Simulation summary

[DFT (PBEsol)] As7B8P in P3m1 (remark: doubtful): average ε∞ = 9.698, isotropic average of the lattice thermal conductivity tensor at 300 K = 313.6 W/mK, in-plane (⊥ c) lattice thermal conductivity at 300 K = 320.3 W/mK, lattice thermal conductivity κL along c at 300 K = 300.1 W/mK, orientation-averaged phonon thermal conductivity at 300 K for isotopically pure material = 331.9 W/mK, direction-averaged n(0) = 3.114
[DFT (PBEsol)] NaBiF4 in P4/mmm: average ε∞ = 2.825, direction-averaged n(0) = 1.681, refractive index difference ne − no = -0.178